DFT results

formula; symmetry; system; functional; band gap of the bands used, in HSE06 with spin-orbit coupling [eV]
ternary skutterudite Ge3Ir2S3; R-3, No. 148; -; r2SCAN's bands fitted to HSE06's (with spin-orbit coupling); 1.60
orthorhombic zinc germanium nitride; -; -; r2SCAN's bands fitted to HSE06's (with spin-orbit coupling); 3.25
ordered Mg0.2Zn0.8Te; I-4, No. 82; temperature: 900, bands: hse06, carriers: holes, doping: 19; r2SCAN's bands fitted to HSE06's (with spin-orbit coupling); 2.12
ordered In1.5Ga0.5O3; R3, No. 146; temperature: 900, bands: hse06, carriers: electrons, doping: 19; r2SCAN's bands fitted to HSE06's (with spin-orbit coupling); 3.01
La3CuSiSe7; P6_3, No. 173; -; r2SCAN's bands fitted to HSE06's (with spin-orbit coupling); 2.15
Cs2GeSe3; C2/m, No. 12; -; r2SCAN's bands fitted to HSE06's (with spin-orbit coupling); 2.65
In2GeS; I-42d, No. 122; -; r2SCAN's bands fitted to HSE06's (with spin-orbit coupling); 0.70
ordered ZnTe0.5S0.5; I-42d, No. 122; temperature: 600, bands: hse06, carriers: holes, doping: 19; r2SCAN's bands fitted to HSE06's (with spin-orbit coupling); 2.46
Bi4Te3Se3; R3m; temperature: 600, bands: hse06, carriers: holes, doping: 19; r2SCAN's bands fitted to HSE06's (with spin-orbit coupling); 0.17
chalcopyrite-type CuPN2; -; -; r2SCAN's bands fitted to HSE06's (with spin-orbit coupling); 3.32
Cu2HgSiTeS3; Cm; -; r2SCAN's bands fitted to HSE06's (with spin-orbit coupling); 1.24
Ge3As2P; C2/m, No. 12; -; r2SCAN's bands fitted to HSE06's (with spin-orbit coupling); 1.59
BaZn2Si2O7; Cmcm, No. 63; -; r2SCAN's bands fitted to HSE06's (with spin-orbit coupling); 5.27
Ca2P2Se6; P2_1/c, No. 14; -; r2SCAN's bands fitted to HSE06's (with spin-orbit coupling); 3.12
Cd2ZnSe2S; Cmc2_1, No. 36; -; r2SCAN's bands fitted to HSE06's (with spin-orbit coupling); 1.94
lithium bismuth sulfide Li5BiS4; P2/m, No. 10; temperature: 900, bands: hse06, carriers: electrons, doping: 19; r2SCAN's bands fitted to HSE06's (with spin-orbit coupling); 2.22
AuGaTeS; Cc, No. 9; -; r2SCAN's bands fitted to HSE06's (with spin-orbit coupling); 1.98
calcium scandium telluride CaSc2Te4; C2/m, No. 12; temperature: 300, bands: hse06, carriers: holes, doping: 19; r2SCAN's bands fitted to HSE06's (with spin-orbit coupling); 0.82
ordered Mg0.75Cd0.25O; Pmn2_1, No. 31; -; r2SCAN's bands fitted to HSE06's (with spin-orbit coupling); 3.74
Mg2Cd3TeS4; Cmc2_1, No. 36; temperature: 900, bands: hse06, carriers: electrons, doping: 19; r2SCAN's bands fitted to HSE06's (with spin-orbit coupling); 2.35
copper cadmium aluminum telluride CuCd2AlTe4; I-42m, No. 121; -; r2SCAN's bands fitted to HSE06's (with spin-orbit coupling); 1.79
zirconium tin selenide ZrSnSe4; P-3m1, No. 164; temperature: 600, bands: hse06, carriers: electrons, doping: 19; r2SCAN's bands fitted to HSE06's (with spin-orbit coupling); 0.93
potassium copper zirconium sulfide KCuZrS3; Cmcm, No. 63; -; r2SCAN's bands fitted to HSE06's (with spin-orbit coupling); 1.54
ZnBeSe2; I-42d; -; r2SCAN's bands fitted to HSE06's (with spin-orbit coupling); 3.46
MgHgTe2; I-42d; temperature: 600, bands: hse06, carriers: electrons, doping: 19; r2SCAN's bands fitted to HSE06's (with spin-orbit coupling); 1.29
Cd2SiS4; I-42m, No. 121; -; r2SCAN's bands fitted to HSE06's (with spin-orbit coupling); 3.17
Cd3SeS2; Fdd2; -; r2SCAN's bands fitted to HSE06's (with spin-orbit coupling); 1.83
Ga2AlN3; Cmc21; temperature: 600, bands: hse06, carriers: holes, doping: 19; r2SCAN's bands fitted to HSE06's (with spin-orbit coupling); 4.02
sodium zinc orthosilicate; Pc, No. 7; temperature: 600, bands: hse06, carriers: electrons, doping: 19; r2SCAN's bands fitted to HSE06's (with spin-orbit coupling); 5.11
orthorhombic calcium bismuth tantalate; -; -; r2SCAN's bands fitted to HSE06's (with spin-orbit coupling); 4.01
Ag2ZnGeS4; Pc, No. 7; temperature: 600, bands: hse06, carriers: electrons, doping: 19; r2SCAN's bands fitted to HSE06's (with spin-orbit coupling); 2.29
gold scandium sulfide AuScS2; R-3m, No. 166; -; r2SCAN's bands fitted to HSE06's (with spin-orbit coupling); 2.00